Computed values

r2SCAN+rVV10 gives initially bare monoclinic HfO2(-111), after replacing 5.3 O per nm² by 2 Cl each (1.31 nm² cell) (remark: a rebuilt layer, which a real surface needn't reach; from a provisional projection) a mean Cl-Hf ICOHP (added Cl bonded to 2 Hf) of -3.56 eV and a mean Cl-Hf bond order ICOBI (added Cl bonded to 2 Hf) of 0.53.